{"formula": "ordered GeS₀.₄Se₀.₄Te₀.₂", "sg": "Cm", "case": "neutral Vac_Ge defect (next to 1 S, 3 Se and 2 Te), 30-atom cell, from the pure elements", "xc": "BLYP", "remark": "doubtful: it includes the strain energy of another functional's geometry", "defect formation energy [eV]": -0.23}